Calculated properties

TiN(001) coating on W$_2$C(101) by r²SCAN+rVV10 => ideal work of separation 3.08 J m⁻², min(W$_{sep}$, 2γ_metal) 3.08 J m⁻², wetting angle 43.2 °, equilibrium interfacial distance d$_0$ 1.92 Å
F-43m SiC(111)A on P63mc AlN(0001)B, fit 2 by r²SCAN+rVV10 => ideal work of separation 7.08 J m⁻², minimum interfacial distance 1.82 Å, interface dipole 1.59 eV
film of YH$_2$(111) on cubic GaN(111)A by r²SCAN+rVV10 (remark: this method failed a lab check: work of separation) => ideal work of separation 2.79 J m⁻²
film of P(010) on CdTe(110) by r²SCAN+rVV10 => ideal work of separation 0.222 J m⁻², minimum interfacial distance 3.60 Å, interface dipole 0.166 eV
P42/mnm TiO2(100) on P63/mmc BaAgP(10-10) by r²SCAN+rVV10 => ideal work of separation 0.531 J m⁻², minimum interfacial distance 2.16 Å, interface dipole 1.56 eV
Ta(110) coating on Ti-terminated CaTiO$_3$(010) by r²SCAN+rVV10 (remark: this method failed a lab check: a work of adhesion's change between two substrates) => ideal work of separation 2.70 J m⁻², min(W$_{sep}$, 2γ_metal) 2.70 J m⁻², wetting angle 93.2 °
film of ScGe$_2$(010) on rhombohedral GeTe(11$\bar{2}$0) by r²SCAN+rVV10 (remark: this method failed a lab check: work of separation) => ideal work of separation 1.22 J m⁻²
Pm-3m LaSn3(110) on P213 ZrOS(110) by r²SCAN+rVV10 (remark: this method failed a lab check: work of separation) => ideal work of separation 1.00 J m⁻²
R-3m B13C2(0001) on I4/mcm CuAl2(110) by r²SCAN+rVV10 => ideal work of separation 3.02 J m⁻², minimum interfacial distance 2.09 Å, work function difference (B$_{13}$C$_2$ minus CuAl$_2$) 0.465 eV
film of Nb$_5$B$_6$(010) on tetragonal GeO$_2$(100) by r²SCAN+rVV10 (remark: this method failed a lab check: work of separation) => ideal work of separation 3.57 J m⁻²
film of MgTe$_2$(100) on TeO$_3$(01$\bar{1}$2) by r²SCAN+rVV10 => ideal work of separation 2.36 J m⁻², minimum interfacial distance 1.95 Å, interface dipole -3.68 eV
film of Nb$_3$Pt(100) on t-HfO$_2$(001) by r²SCAN+rVV10 (remark: this method failed a lab check: work of separation) => ideal work of separation 2.35 J m⁻²
film of Zr(10$\bar{1}$1) on As$_2$Se$_3$(010) by r²SCAN+rVV10 (remark: this method failed a lab check: work of separation) => ideal work of separation 3.81 J m⁻²
film of LaYO$_3$(001) on GaSb(110) by r²SCAN+rVV10 => ideal work of separation 1.38 J m⁻², minimum interfacial distance 1.92 Å, interface dipole -1.84 eV
Fm-3m Ag(110) on Pnma Sb2Se3(100) by r²SCAN+rVV10 (remark: this method failed a lab check: work of separation) => ideal work of separation 0.764 J m⁻²
film of HfO$_2$(010) [Pbca] on TeO$_3$(01$\bar{1}$2) by r²SCAN+rVV10 => ideal work of separation 2.94 J m⁻², minimum interfacial distance 1.90 Å, interface dipole -1.58 eV
Pm-3m SrHg(100) on Pm-3m LaAlO3(100), fit 3 by r²SCAN+rVV10 (remark: this method failed a lab check: work of separation) => ideal work of separation 2.25 J m⁻²
film of MoP(10$\bar{1}$0) on ZrN(100) by r²SCAN+rVV10 => ideal work of separation 3.42 J m⁻², minimum interfacial distance 2.67 Å, work function difference (MoP minus ZrN) 3.26 eV
film of NbO(100) on YGe(001), lattice match 2 by r²SCAN+rVV10 => ideal work of separation 2.60 J m⁻², minimum interfacial distance 2.43 Å, work function difference (NbO minus YGe) 0.182 eV
AgMg(110) coating on SrF$_2$(111) by r²SCAN+rVV10 (remark: this method failed a lab check: a work of adhesion's change between two substrates) => ideal work of separation 0.490 J m⁻², min(W$_{sep}$, 2γ_metal) 0.493 J m⁻², wetting angle 123 °
Cmcm CaTi2O4(001) on Cmcm V2B3(010) by r²SCAN+rVV10 => ideal work of separation 3.29 J m⁻², minimum interfacial distance 1.90 Å, work function difference (CaTi$_2$O$_4$ minus V$_2$B$_3$) -1.28 eV
film of LiRhO$_2$(0001) on MgCl$_2$(0001) by r²SCAN+rVV10 => ideal work of separation 0.272 J m⁻², minimum interfacial distance 2.55 Å, interface dipole 0.182 eV
Fm-3m Au(110) on R-3m KNdTe2(10-14) by r²SCAN+rVV10 (remark: this method failed a lab check: work of separation) => ideal work of separation 1.06 J m⁻²
film of SnSe$_2$(0001) on PbSe(111) by r²SCAN+rVV10 => ideal work of separation 0.256 J m⁻², minimum interfacial distance 3.18 Å, interface dipole 0.991 eV
film of Ag(100) on cubic GaN(100) by r²SCAN+rVV10 (remark: this method failed a lab check: work of separation) => ideal work of separation 2.25 J m⁻²
F-43m ZnS(100) on C2221 Y3TaO7(010), fit 2 by r²SCAN+rVV10 => ideal work of separation 1.14 J m⁻², minimum interfacial distance 2.06 Å, interface dipole 1.79 eV
film of PdCoO$_2$(0001) on LaCu$_2$(0001) by r²SCAN+rVV10 => ideal work of separation 5.07 J m⁻², minimum interfacial distance 2.22 Å, work function difference (PdCoO$_2$ minus LaCu$_2$) 5.13 eV
film of hexagonal GaN(11$\bar{2}$0) on K$_3$OI(100) by r²SCAN+rVV10 => ideal work of separation 1.68 J m⁻², minimum interfacial distance 1.92 Å, interface dipole 4.04 eV
film of PtSi(101) on YScO$_3$(100) by r²SCAN+rVV10 (remark: this method failed a lab check: work of separation) => ideal work of separation 1.44 J m⁻²
Pnma Ca3AsN(100) on Pm-3m TlCl(110) by r²SCAN+rVV10 => ideal work of separation 1.08 J m⁻², minimum interfacial distance 2.29 Å, interface dipole -1.46 eV
Cmcm ZrSi2(010) on Pnma SrZrO3(010) by r²SCAN+rVV10 (remark: this method failed a lab check: work of separation) => ideal work of separation 1.78 J m⁻²
Al(111) coating on corundum-structured Al$_2$O$_3$(01$\bar{1}$2) by r²SCAN+rVV10 (remark: this method failed a lab check: a work of adhesion's change between two substrates) => ideal work of separation 1.24 J m⁻², min(W$_{sep}$, 2γ_metal) 1.24 J m⁻², wetting angle 78.2 ° [measured: Al on Al2O3: work of adhesion = 0.95 J/m² (liquid metal, sessile drop)]